DFT results

| Compound | Space group | Case | Theory | Remark | Result |
|---|---|---|---|---|---|
| a-InGaZnO (In:Ga:Zn = 3:1:1) | - | O atom (bonded to 4 In; 2.85 Å from the defect) at an O vacancy holding two H (charge 0; as two H on metals; the missing O was bonded to 3 In and 1 Ga; nearest metals Ga at 1.8 Å, In at 2.3 Å, In at 2.7 Å, In at 2.7 Å and In at 3.4 Å) | DFT-r2SCAN | not checked against measurements; a learned potential made the glass; with the core hole its sign may differ | initial-state O 1s core-level binding energy shift relative to the O average in the defect-free film -0.24 eV; initial-state O 1s core-level shift (CLS) from the same atom's binding energy in the pristine structure -0.21 eV |
| gas-phase reaction Mo(N(CH3)2)4 + SiH3NHSiH3 → Mo(N(SiH3)2)(N(CH3)2)3 + HN(CH3)2 | - | second reactant: a molecular model of an imide bridge; surface modeled: silicon nitride | ωB97M-V//ωB97X-D3(BJ) | not checked against measurements | 298 K activation enthalpy for the singlet channel measured from the separated-reactant asymptote 38.0 kJ mol⁻¹ |
| the aqueous conversion of [Sn(HPO4)(OH)2]²⁻ (trigonal pyramidal, singlet, ligand bound by 1 phosphoryl O, protonated at phosphoryl O) to [Sn(PO4)(OH)]²⁻ (trigonal pyramidal, singlet, ligand bound by 2 phosphoryl O) | - | balanced by liquid water; ligand, in any protonation state: phosphate | LC-ωPBE-D3(BJ)/SMD//B3LYP-D4 with no outer waters | not checked against measurements | standard Gibbs free energy change at 25 °C 4.3 kJ mol⁻¹ |
| W(110) (clean surface) | - | reaction C6H18NSi2* + H2O → SiMe3(NHSiMe3) + OH* at a full inhibitor layer of hexamethyldisilazane (bound by SiMe3(NHSiMe3) → Si2C6H18N* + ½ H2; 2.0 per nm²), lateral cell area: 1.48 nm² | rev-vdW-DF2//r2SCAN+rVV10 | r2SCAN+rVV10 missed its lab check on layers' densities and losses; a higher saddle may lie on the way; includes a rearrangement of the surface; some of the layer's molecules broke further as it was packed | Ea from the adsorbed state 0.80 eV |
| N(CH3)2(a) → CH3NCH2(a) + H(a) on the Si-terminated (110) face of Mo3Si | - | - | rev-vdW-DF2 | this method missed its lab check | Ea from the adsorbed reactant 0.94 eV |
| Fe | Im-3m | manganese replacing iron at the pure screw (1/2)⟨111⟩ dislocation, 1/2⟨111⟩ dislocation, line along ⟨111⟩, one defect every 7.4 Å along the dislocation | RPBE | - | shortest interatomic distance to Mn at the core 2.46 angstrom; net charge of Mn at the dislocation core from Löwdin population analysis 0.36 e; core-centre distance of the minimum-energy site 1.1 angstrom; excess Voronoi volume of the lowest-energy site, evaluated in the undecorated dislocation core 4.6 % |
| a free-standing (011) film of 8 cation layers cut from polar orthorhombic (Pca21) HfO2 | - | polar axis c, with 2 × (F⁻ added on the positive face and O replaced by F on the negative face) per 37 Å² cell | one-shot HSE06 on r2SCAN+rVV10 orbitals and geometries | not checked against measurements; includes the effect of the field from its faces' net charge; it may have no barrier to the lower form; only metastable | surface excess energy per unit area, averaged over the top and bottom surfaces and referenced to the crystal and free HF and H2O at 0 K 0.760 J m-2; relative energy ΔE with the bulk m-phase (P21/c) and isolated HF and H2O at 0 K as reference states 292.1 meV per cation |
| aqueous conversion of [Fe(NH2OH)(H2O)5]³⁺ (octahedral, sextet, ligand bound by 1 O on N, protonated at amine N) to [Fe(NH2OH)(H2O)6]³⁺ (capped octahedral, sextet, ligand bound by 1 O on N, protonated at amine N) | - | balanced by liquid water; ligand, in any protonation state: hydroxylamine | PBE0-D3(BJ)/SMD//B3LYP-D4 with no outer waters | not checked against measurements | standard Gibbs free energy change at 25 °C 47.9 kJ mol⁻¹ |
| Mo(CH3NCH2)(ads) on Mo5Si3(110) with Si termination | - | - | rev-vdW-DF2 | - | d(C–N) in the adsorbate 1.47 angstrom |
| the gas-phase dissociative electron attachment e⁻ + GaHF2 → GaHF + F⁻ | - | - | B2GP-PLYP-D3(BJ)//ωB97X-D3(BJ) | not checked against measurements | thermochemical threshold Eth(0 K) 2.11 eV |
| a-InGaZnO (In:Ga:Zn = 2:1:1) | - | Ga atom (bonded to 4 O; 3.89 Å from the defect) at an O vacancy holding one H (charge +1; as H on metal; the missing O was bonded to 4 In; nearest metals In at 2.0 Å, In at 2.3 Å, In at 2.5 Å, In at 2.7 Å and In at 3.6 Å) | LAK on r2SCAN geometries | such values missed their lab check; a learned potential made the glass | nuclear quadrupole coupling constant C_Q of ⁷¹Ga 21.0 MHz |
| β-Si3N4 (0001) with surface densities of 6.0 nm⁻² for NH2 and 6.0 nm⁻² for NH | - | surface N atom (bonded to Si, and to W of the adsorbate; accepting an H bond from N; 0.1 Å below the adsorbate-free surface's top heavy atom) beside the adsorbed product of the step N-H* + WF6 → N-WF5* + HF, θ = 0.67 nm⁻² | r2SCAN+rVV10 | the product may have lower forms | internuclear distance of the nitrogen-silicon bond 1.70 angstrom; N–W(ads) bond length 1.79 angstrom; H-to-acceptor distance in the hydrogen bond received from nitrogen 1.79 angstrom |